Calculated properties

ωB97M-V/SMD//B3LYP-D4 with no outer waters gives [Ru(C4H4O6)(H2O)3] in aqueous solution (octahedral, singlet, ligand bound by 1 alcohol OH and 2 carboxyl O, protonated at alcohol O and coordinated alcohol O; ligand, in any protonation state: L-tartrate) a minimum Wiberg bond order between Ru and a carboxyl O of the ligand of 0.35, a largest Wiberg index of the Ru–O bonds to carboxyl donor atoms of 0.36, a Wiberg bond order from Ru to the ligand's alcohol OH of 0.29, a smallest WBI between Ru and a coordinated water molecule of 0.26 and a largest Ru–water Wiberg bond order of 0.28.